Computed values

Calculations on substitutional lanthanum on the titanium site (LaTi) in C11b Ti<sub>2</sub>Pd (10% La doping) with PBEsol yield a density of states within about 0.4 eV of the Fermi level of 0.900 states/eV per atom.